rhombohedral Ba$_3$PtAu$_2$As$_3$ in R32
functional: DFT (LDA)
remark: doubtful: it includes the strain energy of another functional's geometry
enthalpy of mixing ΔH$_{mix}$ from the P$\bar{6}$m2 end members BaAuAs and BaPtAs: -11.93 meV atom⁻¹